Simulation summary

compound, symmetry, theory, result
VWFe2, P4/mmm, DFT (r2SCAN), site-projected magnetic moment of V -1.18 μB; site-projected magnetic moment of W -0.08 μB; site-projected magnetic moment of Fe 2.45 μB
KUSe2Cl, P2_1/m, r2SCAN+rVV10, U spin moment magnitude (with SOC) 1.78 μB; total spin mag. moment incl. SO coupling 1.89 μB per formula unit
La2Y2CBi2, I4/mmm, r2SCAN+rVV10, shear modulus of elasticity 30.2 GPa; Young's modulus E 78.5 GPa; Poisson's ratio (μ) 0.30; density 7.41 g cm⁻³; bulk modulus of elasticity 66.0 GPa; universal anisotropy index (5G_V/GR + KV/KR − 6) 2.2
Ba2Tb2Cu2Ti2O11, P4/mmm, r2SCAN+U, main component Vzz of the EFG tensor at Ba 6.21 ×10²¹ V/m²; asymmetry parameter of the electric field gradient at Ba 0.00; magnitude of CQ(Ba) 35.4 MHz; maximum barium nuclear quadrupole resonance (NQR) frequency 17.7 MHz; main component Vzz of the EFG tensor at Cu -9.88 ×10²¹ V/m²; asymmetry parameter of the electric field gradient at Cu 0.00
Hg2CdTeSe2, Cmc2_1, r2SCAN+rVV10, number of 5d electrons per mercury atom in filled states 10; occupied Hg 5d band centre relative to EF -6.67 eV; number of 4d electrons per cadmium atom in filled states 10; occupied Cd 4d band centre relative to EF -8.37 eV; number of 5s electrons per tellurium atom in filled states 1.9; occupied Te 5s band centre relative to EF -11.03 eV
La2SnSb, Cmcm, r2SCAN+rVV10, bare intraband plasma frequency ħω_p 2.06 eV; lowest principal unscreened plasma frequency 1.68 eV; lowest-energy plasmon 13.17 eV; total solar absorptance of an opaque surface 58 %; luminous transmittance T_lum for a 10 nm thin film 34 %; hyperbolic bandwidth 0.00 eV
PdIn, P2_13, DFT (r2SCAN), number of 4d electrons per palladium atom in filled states 9.3; occupied Pd 4d band centre relative to EF -3.05 eV; number of 5s electrons per indium atom in filled states 1.0; occupied In 5s band centre relative to EF -6.01 eV; number of 5p electrons per indium atom in filled states 2.0; occupied In 5p band centre relative to EF -3.54 eV
LiAg3Ir2O6, C2/m, DFT (r2SCAN), volume-normalized absorption cross section of a small nanosphere in water (400–700 nm) 11 μm²/μm³; volume-normalized absorption cross section of a small nanosphere in water (700–1350 nm) 4.7 μm²/μm³
CsOsF6, R-3, hybrid DFT (HSE06), calculated direct gap Eg^dir 3.83 eV
ZnRhF6, R-3, DFT (r2SCAN), bulk modulus B0 39 GPa
Ca3RhCu, Pmmn, DFT (r2SCAN), atomic volume 25.2 A^3/atom
LaCuSnSeS2, Cmcm, DFT (r2SCAN), atomic volume 24.5 A^3/atom